First-principles data

LDA predicts that a two-dimensional (2D) nanosheet of trigonal MnSeTe (space group P3m1) (1L) (remark: doubtful) has a work function φ of 4.7 eV.
HSE06 predicts that an orthorhombic MnFe3PtPd(110) slab (space group Pmm2) (4.3 Å thick) (remark: doubtful) has a work function φ of 4.3 eV.
r2SCAN predicts that a cubic MoMnAs(110) slab (space group F-43m) (5.9 Å thick) (remark: doubtful) has a work function φ of 4.3 eV.
HSE12s gives an orthorhombic TaIrSi(001) slab (space group Pnma) (10.9 Å thick) a work function φ of 4.6 eV.
TM gives a tetragonal PuOs2Si2(100) slab (space group I4/mmm) (4.1 Å thick) (remark: doubtful) a work function φ of 4.4 eV.
PBEsol gives a film, in (100) orientation, of Ti2WB2 (about 9 Å thick, orientation given in the ordered crystal's axes, with hafnium in place of the outermost titanium) a work function φ of 3.7 eV.
PBEsol predicts that the (0001) surface of Ti3AsSe3 (space group P63/m) (8.8 Å film) has a work function φ of 4.5 eV.
HSE06 gives a trigonal Sc6Sn2O(0001) slab (space group P-3m1) (10.2 Å thick) a work function φ of 3.9 eV.